Calculated properties

amorphous Ge39S61
functional: r2SCAN+rVV10
remark: a learned potential made the glass; this method failed its lab check; its conductivities tend to be low
Allen-Feldman thermal conductivity at 600 K: 0.249 W/mK